Pb2BiTaO6 in #87 by DFT-LDA => atomic volume 14.5 Å3/atom